Computed values

Calculations on a neutral Mo vacancy (next to 2 Mo, 5 Se and 1 Te) in Mo₂Se₃Te (space group Pm) (24-atom cell, from the pure elements) with DFT (LDA) (remark: doubtful: it includes the strain energy of another functional's geometry) yield a defect formation energy of 2.9 eV. With HISS, we obtain for the (110) surface of Ti₂MoSb (titanium molybdenum antimonide) (space group P4/mmm) (12.0 Å film) a computed energy gap of 0.0 eV. Calculations on the (010) surface of RbNbS₃ (rubidium niobium sulfide) (space group Cmc2₁) (12.1 Å film) with DFT-r2SCAN (remark: doubtful: it includes the strain energy of another functional's geometry) yield a surface energy of 0.1 J m⁻². With DFT-PBEsol, we obtain for a neutral Co vacancy in ScHfCo4 (space group F-43m) (24-atom cell) a N(E) within ~0.4 eV of EF of 1.211 states/eV per atom, a spin polarization near EF of -25.35 %, a net spin magnetic moment per cell of 8.184 μ_B and a largest atomic spin magnetic moment of 0.690 μ_B.